Calculated properties

r2SCAN+rVV10 gives NbReO6 in #4 a density of 6.03 g/cm^3, a formation energy ΔE_cp relative to the most competing phases of -1 meV/atom and a cohesive energy E_c of 6.19 eV atom⁻¹. DFT (r2SCAN) gives Th2PbN in #129 an enthalpy of formation of -1.13 eV atom⁻¹. r2SCAN+rVV10 predicts that a chalcopyrite magnesium silicon phosphide(101) slab has a specific surface energy of 1.22 J/m². r2SCAN+rVV10 gives a neutral vacant sulfur site in CoSn2TaS8 in #6 (at the S-rich extreme) an E_form of 0.88 eV. DFT-PBE gives CaAl2Ge2 in #164 a density of 3.63 g/cm^3, a formation energy ΔE_cp relative to the most competing phases of -94 meV/atom, a cohesive energy E_c of 3.64 eV atom⁻¹ and a density of states at the Fermi energy of 0.12 per eV per atom. r2SCAN+rVV10 gives the (10-17) surface of NaMgCl3 in R-3 a specific surface energy of 0.32 J/m². DFT (r2SCAN) predicts that IrZnB in #129 has an enthalpy of formation of -0.29 eV atom⁻¹. DFT-PBE gives LaIr in #221 a density of 11.82 g/cm^3, a cohesive energy E_c of 6.34 eV atom⁻¹ and a density of states at the Fermi energy of 0.50 per eV per atom. r2SCAN+rVV10 predicts that the (101) surface of Pt2Si in I4/mmm has a specific surface energy of 1.72 J/m². DFT (r2SCAN) gives zircon-type dysprosium arsenate (remark: 4f moments left out) a net magnetization of 0.00 Bohr magnetons per atom. r2SCAN+rVV10, averaged at 300 K predicts that TiO2 in I-42d has an average effective mass of holes of 2.09 m_e. Experimentally, TiO2 (anatase, I41/amd) has a hole mass of 0.8 m_e. DFT (r2SCAN) predicts that Pb4PtTi3O12 in R3c has a density of 9.06 g/cm^3, a formation energy ΔE_cp relative to the most competing phases of 40 meV/atom and a cohesive energy E_c of 5.35 eV atom⁻¹. r2SCAN+rVV10 gives CuGa5Se8 in P-42m an enthalpy of formation of -0.66 eV atom⁻¹. DFT (r2SCAN) predicts that CuZn4 in P-3m1 has a net magnetization of 0.00 Bohr magnetons per atom. DFT (r2SCAN) gives Mg2ThN2 in P-3m1 a density of 7.36 g/cm^3, a formation energy ΔE_cp relative to the most competing phases of 272 meV/atom, a cohesive energy E_c of 4.68 eV atom⁻¹ and a density of states at the Fermi energy of 0.23 per eV per atom. DFT (r2SCAN) predicts that CsNaPd4As4 in #123 has a net magnetization of 0.00 Bohr magnetons per atom. r2SCAN+rVV10 gives Cs2Na6Pd in #164 a density of 2.01 g/cm^3 and a cohesive energy E_c of 1.35 eV atom⁻¹. DFT (r2SCAN) predicts that BaCaSiS4 in #62 has a density of 3.06 g/cm^3, a formation energy ΔE_cp relative to the most competing phases of 53 meV/atom and a cohesive energy E_c of 4.73 eV atom⁻¹. rev-vdW-DF2 predicts that thallium tetrathiophosphate in #217 has an enthalpy of formation of -0.40 eV atom⁻¹. r2SCAN+rVV10 gives aluminum antimonate in #109 a calculated bandgap energy of 2.39 eV. DFT (r2SCAN) gives Y2Ru2I in #187 (remark: the magnetic order is undecided) a maximum on-site magnetic moment of 0.52 Bohr magnetons, a magnetic polarization J of 0.10 T, a magnitude of the spin polarization at the Fermi level of 14 % and an E(lowest non-FM order) − E(FM) of 1.1 meV per magnetic atom. RPBE predicts that the osmium (0001) surface capped with Os3Pt (100 Pa, 400 °C) has a lowest second-layer exchange energy of 1.27 eV, an activation barrier for the O + H reaction of 1.70 eV and an activation barrier for OH + H of 0.94 eV. r2SCAN+U, scaled to measurement predicts that wurtzite-derived Mg2PN3 has a r2SCAN+U-derived photon energy of Mn(II) emission of 1.79 eV. hybrid DFT (HSE06) gives CsSnI3 in Cmcm a calculated bandgap energy of 2.11 eV.